Simulation summary

rev-vdW-DF2 predicts that RuO(PhEt) adsorbed on Ru(10-15) (PhEt: ethylbenzene) has a shortest ruthenium-ruthenium bond from adsorbate to surface of 2.44 Å, a nearest surface Ru distance from adsorbate C of 2.15 Å, a nearest surface Ru distance from adsorbate O of 1.99 Å, a longest C–C bond in the adsorbed species of 1.53 Å, a maximum Ru-C bond length within the adsorbate of 2.27 Å and a Ru–O bond distance in the adsorbate of 1.98 Å.